Calculated properties

(111)-oriented vacancy-ordered double perovskite cesium platinum iodide surface, 13.0 Å film; r2SCAN; mean distance to the nearest neighbour 2.993 Å; distance between the film's outermost nuclei 9.809 Å; shortest distance between two atoms 2.698 Å
(11-20)-oriented ordered Sc₀.₅In₀.₅N surface [R-3m], 9.9 Å film; PBE; mean distance to the nearest neighbour 2.171 Å; distance between the film's outermost nuclei 8.146 Å; shortest distance between two atoms 2.079 Å
(010)-oriented ordered In₀.₅Ga₀.₅Sb surface [Cm], 11.4 Å film; PBEsol; mean distance to the nearest neighbour 2.873 Å; distance between the film's outermost nuclei 9.419 Å; shortest distance between two atoms 2.811 Å
(0001)-oriented GaInO₃ surface [R-3], 9.4 Å film; PBEsol; mean distance to the nearest neighbour 1.984 Å; distance between the film's outermost nuclei 7.181 Å; shortest distance between two atoms 1.906 Å
Ga2AsSb [P3m1], (11-20) surface, 8.3 Å film; r2SCAN; mean distance to the nearest neighbour 2.482 Å; distance between the film's outermost nuclei 7.111 Å; shortest distance between two atoms 2.406 Å
(010)-oriented TiWGa₆ surface [C2/m], 7.6 Å film; PBE; mean distance to the nearest neighbour 2.644 Å; distance between the film's outermost nuclei 6.110 Å; shortest distance between two atoms 2.584 Å
(100)-oriented Ni₂MnGa surface [I4/mmm], 7.5 Å film; PBEsol; mean distance to the nearest neighbour 2.443 Å; distance between the film's outermost nuclei 5.791 Å; shortest distance between two atoms 2.367 Å
(110)-oriented ordered Ta₀.₅Nb₀.₅C surface [P4/mmm], 6.7 Å film; PBEsol; mean distance to the nearest neighbour 2.148 Å; distance between the film's outermost nuclei 4.613 Å; shortest distance between two atoms 2.071 Å
VTaNbC3 [Imm2], (010) surface, 6.6 Å film; PBEsol; mean distance to the nearest neighbour 2.094 Å; distance between the film's outermost nuclei 4.507 Å; shortest distance between two atoms 1.969 Å
HfTa₂C₃, film with its surfaces parallel to the (001) planes, about 10 Å thick ({110} on the underlying cubic axes), with Nb for the outermost Ta; PBE; mean distance to the nearest neighbour 2.214 Å; height between the outermost atoms 8.076 Å; distance from a replaced site to the nearest atom of the rest of the film 2.134 Å
(010)-oriented SrCaSi surface [Pnma], 7.3 Å film; PBEsol; mean distance to the nearest neighbour 2.947 Å; distance between the film's outermost nuclei 5.872 Å; shortest distance between two atoms 2.849 Å
(11-20)-oriented zinc silicon phosphide surface [P3m1], 5.6 Å film; PBEsol; mean distance to the nearest neighbour 2.229 Å; distance between the film's outermost nuclei 4.317 Å; shortest distance between two atoms 2.142 Å
(100)-oriented ZrCuSiP surface [P4/nmm], 7.1 Å film; PBEsol; mean distance to the nearest neighbour 2.412 Å; distance between the film's outermost nuclei 5.612 Å; shortest distance between two atoms 2.250 Å
(001)-oriented RuCoSi₂ surface [P2₁], 4.6 Å film; PBEsol; mean distance to the nearest neighbour 2.330 Å; distance between the film's outermost nuclei 3.032 Å; shortest distance between two atoms 2.262 Å
chalcopyrite CuAlS2 [I-42d], (110) surface, 5.6 Å film; r2SCAN; mean distance to the nearest neighbour 2.214 Å; distance between the film's outermost nuclei 4.354 Å; shortest distance between two atoms 2.162 Å
(10-10)-oriented In₆AsP₂Sb₃ surface [P31m], 20.1 Å film; PBE; mean distance to the nearest neighbour 2.662 Å; distance between the film's outermost nuclei 18.97 Å; shortest distance between two atoms 2.526 Å
InP, (110) film, about 8 Å thick, with N for the outermost P; PBEsol; mean distance to the nearest neighbour 2.257 Å; height between the outermost atoms 5.338 Å; distance from a replaced site to the nearest atom of the rest of the film 2.130 Å
(110)-oriented anatase-type zirconia surface [I4₁/amd], 4.2 Å film; LDA; mean distance to the nearest neighbour 1.944 Å; distance between the film's outermost nuclei 2.872 Å; shortest distance between two atoms 1.904 Å
IrCoGeSi [P21], (001) surface, 9.6 Å film; PBE; mean distance to the nearest neighbour 2.339 Å; distance between the film's outermost nuclei 8.880 Å; shortest distance between two atoms 2.245 Å
(100)-oriented ordered CoGe₀.₅Si₀.₅ surface [C2/m], 5.8 Å film; PBE; mean distance to the nearest neighbour 2.326 Å; distance between the film's outermost nuclei 4.335 Å; shortest distance between two atoms 2.264 Å
(110)-oriented MnNi₄ surface [I4/mmm], 5.1 Å film; PBEsol (remark: doubtful); mean distance to the nearest neighbour 2.383 Å; distance between the film's outermost nuclei 3.383 Å; shortest distance between two atoms 2.331 Å
(010)-oriented NbMo surface [Cmmm], 6.9 Å film; PBE; mean distance to the nearest neighbour 2.745 Å; distance between the film's outermost nuclei 4.647 Å; shortest distance between two atoms 2.711 Å
(11-20)-oriented ordered In₀.₅Al₀.₅Sb surface [P3m1], 6.7 Å film; PBEsol; mean distance to the nearest neighbour 2.702 Å; distance between the film's outermost nuclei 5.125 Å; shortest distance between two atoms 2.645 Å
Hg₂Sb₂Se₅S, two-dimensional crystal; PBEsol; mean distance to the nearest neighbour 2.494 Å; height between the outermost atoms 5.217 Å; lattice constant a 6.610 Å; lattice constant b 6.687 Å; mean distance from S to its nearest neighbour 2.374 Å; mean distance from Se to its nearest neighbour 2.515 Å
(100)-oriented NbVO₅ surface [Pmn2₁], 3.7 Å film; PBE; mean distance to the nearest neighbour 1.742 Å; distance between the film's outermost nuclei 2.615 Å; shortest distance between two atoms 1.611 Å
(101)-oriented CaCo₂As₂ surface [I4/mmm], 7.4 Å film; PBEsol; mean distance to the nearest neighbour 2.379 Å; distance between the film's outermost nuclei 6.503 Å; shortest distance between two atoms 2.210 Å
potassium hexafluororhodate(IV), film with its surfaces parallel to the (10-10) planes, about 10 Å thick, with Cs for the outermost K; PBEsol; mean distance to the nearest neighbour 2.123 Å; height between the outermost atoms 8.631 Å; distance from a replaced site to the nearest atom of the rest of the film 2.855 Å
(111)-oriented L12 Fe₃Ni surface [Pm-3m], 6.2 Å film; PBE; mean distance to the nearest neighbour 2.524 Å; distance between the film's outermost nuclei 4.170 Å; shortest distance between two atoms 2.522 Å
(11-20)-oriented ZrNbCN surface [R3m], 6.4 Å film; PBEsol; mean distance to the nearest neighbour 2.105 Å; distance between the film's outermost nuclei 4.775 Å; shortest distance between two atoms 2.034 Å
NiCu4 [C2/m], (100) surface, 3.6 Å film; LDA; mean distance to the nearest neighbour 2.401 Å; distance between the film's outermost nuclei 2.206 Å; shortest distance between two atoms 2.396 Å
(11-20)-oriented wurtzite cadmium sulfide surface, 6.3 Å film; PBE; mean distance to the nearest neighbour 2.506 Å; distance between the film's outermost nuclei 4.439 Å; shortest distance between two atoms 2.473 Å
YNbO4 [P21], (100) surface, 5.2 Å film; PBE; mean distance to the nearest neighbour 1.987 Å; distance between the film's outermost nuclei 4.328 Å; shortest distance between two atoms 1.833 Å